Calculated properties

Task: estimate the RPBE//r2SCAN+rVV10 result for H2 adsorbed on TiN(111), with a full layer of O in the places of the next N, and H on one O in three, carrying the product of O-H* + Ru(dmbd)(CO)3 → O-Ru(CO)3(dmbd·H)* (surface cell area 0.93 nm²) (remark: not checked against measurements; includes a rearrangement of the surface).
Answer: molecular adsorption energy (negative if bound) -0.49 eV

Q: What does optB88-vdW//r2SCAN+rVV10 give for H2 adsorbed on a full inhibitor layer of aniline (bound by aniline + OH* → C6H6N* + H2O; 3.8 per nm²) on disordered RuO<sub>2</sub>/Ru(0001) with 3.8 OH nm⁻², a stand-in for ruthenium's native oxide (surface cell area 1.57 nm²) (remark: r2SCAN+rVV10 missed its lab check on layers' densities and losses; its electronic state is in doubt; one patch of a glass that a learned potential made)?
A: The molecular adsorption energy (negative if bound) is -0.08 eV.

Q: What does optB88-vdW//r2SCAN+rVV10 give for bis(cyclopentadienyl)ruthenium adsorbed on Si(100)(2×1) saturated with one OH/H pair per dimer (all OH on one side of the row) (surface cell area 1.18 nm²) (remark: not checked against measurements)?
A: The molecular adsorption energy (negative if bound) is -0.94 eV.

Q: What does ωB97M-V//r2SCAN+rVV10 give for TiI4 adsorbed on a full inhibitor layer of (dimethylamino)trimethylsilane (bound by SiMe3(NMe2) + H* → SiC3H9* + C2H7N; 2.8 per nm²), less one molecule per cell, on a-SiO<sub>2</sub> with a surface OH coverage of 4.1 per nm² (surface cell area 1.45 nm²) (remark: not checked against measurements; one patch of a glass that a learned potential made; the slab has a lower form)?
A: The molecular adsorption energy (negative if bound) is -0.66 eV.

Task: estimate the HSE06-D3(BJ)//r2SCAN+rVV10 result for H2 adsorbed on wurtzite CoO(0001) with 5.7 bridging OH per nm² (a model of cobalt's native oxide), carrying the product of RuCp2 → C10H9Ru* + H* (by C-H scission, and then H2O leaves to the gas, taking the surface's OH with it) (surface cell area 1.40 nm²) (remark: not checked against measurements; the precursor's own reaction is doubtful).
Answer: molecular adsorption energy (negative if bound) -0.13 eV

Task: estimate the optB88-vdW//r2SCAN+rVV10 result for tetrakis(dimethylamido)hafnium adsorbed on a full inhibitor layer of benzoic acid (bound by PhCOOH → C7H5O2* + ½ H2; 2.0 per nm²) on clean W(110) (surface cell area 1.48 nm²) (remark: not checked against measurements).
Answer: molecular adsorption energy (negative if bound) -1.06 eV

Task: estimate the HSE06-D3(BJ)//r2SCAN+rVV10 result for H2 adsorbed on amorphous Si3N4 with 4.3 NH2 and 4.3 NH per nm², carrying the product of N-H* + MoCp2H2 → N-MoH2(C5H5)* + CpH (surface cell area 1.16 nm²) (remark: not checked against measurements; includes a rearrangement of the surface; one patch of a glass that a learned potential made; the slab has a lower form).
Answer: molecular adsorption energy (negative if bound) -0.21 eV

Task: estimate the HSE06-D3(BJ)//r2SCAN+rVV10 result for MoO2Cl2 adsorbed on a full inhibitor layer of octylphosphonic acid (bound by OctPO3H2 → OctPO3H2*; 4.5 per nm²), less one molecule per cell, on a-Al<sub>2</sub>O<sub>3</sub> with a surface OH coverage of 7.2 per nm² (surface cell area 1.11 nm²) (remark: not checked against measurements; includes a rearrangement of the surface; one patch of a glass that a learned potential made; the reference layer relaxed to a lower form; the slab has a lower form).
Answer: molecular adsorption energy (negative if bound) -0.92 eV

Q: What does r2SCAN+rVV10 give for MoF6 adsorbed on a full inhibitor layer of bis(dimethylamino)dimethylsilane (bound by SiMe2(NMe2)2 → SiC6H17N2* + ½ H2; 2.0 per nm²), less one molecule per cell, on clean Mo(110) (surface cell area 1.54 nm²) (remark: not checked against measurements)?
A: The molecular adsorption energy (negative if bound) is -5.05 eV.

Task: estimate the optB88-vdW//r2SCAN+rVV10 result for bis(cyclopentadienyl)nickel adsorbed on a full inhibitor layer of aniline (bound by aniline → C6H6N* + ½ H2; 1.9 per nm²) on bare Ru(0001) (1.57 nm² cell) (remark: not checked against measurements).
Answer: molecular adsorption energy (negative if bound) -0.95 eV

Task: estimate the optB88-vdW//r2SCAN+rVV10 result for dicarbonyl(methylcyclopentadienyl)(nitrosyl)molybdenum adsorbed on Mo native oxide, modeled as a-MoO<sub>3</sub> with 4.1 OH/nm² (surface cell area 1.46 nm²) (remark: not checked against measurements; one patch of a glass that a learned potential made).
Answer: molecular adsorption energy (negative if bound) -1.28 eV

Task: estimate the RPBE//r2SCAN+rVV10 result for MoO2Cl2 adsorbed on θ-TaN(0001), with a full layer of NH in the places of the next N (0.89 nm² cell) (remark: not checked against measurements; crowded by its periodic images; its electronic state is in doubt; the adsorbed molecule is an ion).
Answer: molecular adsorption energy (negative if bound) -0.06 eV

Q: What does rev-vdW-DF2//r2SCAN+rVV10 give for HfCl4 adsorbed on a full inhibitor layer of 3-hexyne (bound by hexyne + H* → C6H11*; 2.8 per nm²) on model native oxide of Cu: Cu<sub>2</sub>O(100), bridging OH coverage 5.6 per nm² (surface cell area 1.43 nm²) (remark: not checked against measurements; includes a rearrangement of the surface; it binds more strongly between the inhibitors)?
A: The molecular adsorption energy (negative if bound) is -0.83 eV.

Q: What does optB88-vdW//r2SCAN+rVV10 give for tricarbonyl(trimethylenemethane)ruthenium adsorbed on a full inhibitor layer of butyl(dimethylamino)dimethylsilane (bound by SiMe2(nBu)(NMe2) → SiC8H20N* + ½ H2; 1.3 per nm²) on clean Cu(111) (surface cell area 1.48 nm²) (remark: not checked against measurements)?
A: The molecular adsorption energy (negative if bound) is -0.84 eV.

Task: estimate the r2SCAN+rVV10 result for tetrakis(dimethylamido)zirconium adsorbed on a full inhibitor layer of aniline (bound by aniline + OH* → C6H6N* + H2O; 2.3 per nm²) on hydroxylated monoclinic ZrO<sub>2</sub>(-111) with 4.5 bridging OH nm⁻² (surface cell area 1.33 nm²) (remark: not checked against measurements).
Answer: molecular adsorption energy (negative if bound) -0.99 eV

Task: estimate the HSE06-D3(BJ)//r2SCAN+rVV10 result for Hf(NO3)4 adsorbed on a full inhibitor layer of bis(dimethylamino)dimethylsilane (bound by SiMe2(NMe2)2 + H* → SiC4H12N* + C2H7N; 1.7 per nm²) on a-HfO<sub>2</sub> with a surface OH coverage of 6.7 per nm² (surface cell area 1.19 nm²) (remark: not checked against measurements; one patch of a glass that a learned potential made).
Answer: molecular adsorption energy (negative if bound) -0.66 eV